HgGeF3 (space group P-1) was studied in r2SCAN+rVV10, where its DOS effective mass m$_d$* of the conduction band equals 0.77 mₑ, its conduction-band effective DOS at 300 K equals 1.7e+19 cm^-3, its energy offset of the second conduction band from the first equals 0.83 eV, its hole mass equals 0.24 mₑ, its hole density-of-states effective mass equals 0.88 mₑ and its effective density of states at the valence band edge at 300 K equals 2.1e+19 cm^-3.
NaAlSiO$_4$ (space group P2$_1$3) was studied in r²SCAN, where its DOS effective mass m$_d$* of the conduction band equals 0.52 mₑ, its conduction-band effective DOS at 300 K equals 9.4e+18 cm^-3, its energy offset of the second conduction band from the first equals 2.57 eV, its hole mass equals 11 mₑ, its hole density-of-states effective mass equals 20 mₑ and its effective density of states at the valence band edge at 300 K equals 2.2e+21 cm^-3.
Ba$_2$ScO$_3$Cl (space group P4/nmm) was studied in r²SCAN, where its DOS effective mass m$_d$* of the conduction band equals 0.67 mₑ, its conduction-band effective DOS at 300 K equals 1.4e+19 cm^-3, its energy offset of the second conduction band from the first equals 0.37 eV, its hole mass equals 2.4 mₑ, its hole density-of-states effective mass equals 4.3 mₑ and its effective density of states at the valence band edge at 300 K equals 2.2e+20 cm^-3.
Within r2SCAN+rVV10, Cs$_3$Au$_3$Bi$_2$ (space group R$\bar{3}$m) is found to have a DOS effective mass m$_d$* of the conduction band of 0.39 mₑ, a conduction-band effective DOS at 300 K of 6.2e+18 cm^-3, an energy offset of the second conduction band from the first of 0.36 eV, a hole mass of 0.56 mₑ, a hole density-of-states effective mass of 2.4 mₑ and an effective density of states at the valence band edge at 300 K of 9.5e+19 cm^-3.